Simulation summary

compound  theory  remark  result
melt-quenched amorphous B2O3-SiO2 (molar ratio 42.9:57.1)  r2SCAN with HSE06's shift  a learned potential made the glass  calculated Tauc gap 7.91 eV; n(633 nm) 1.461
amorphous H45Si40B15 at 2.130 g/cm³  r²SCAN  a learned potential made the glass  static dielectric constant ε_0 13.4
amorphous La55Si24Zr21 oxynitride with 44% N  r2SCAN+rVV10  a learned potential made the glass  volumetric mass density 5.605 g/cm³; modulus of elasticity 97.8 GPa; average cation coordination number 5.79; average distance between bonded atoms 2.318 Å; energy of formation from the elements -2.65 eV atom⁻¹
amorphous Si59B21Al15Ti5 oxide  r²SCAN  a learned potential made the glass  static dielectric constant ε_0 4.46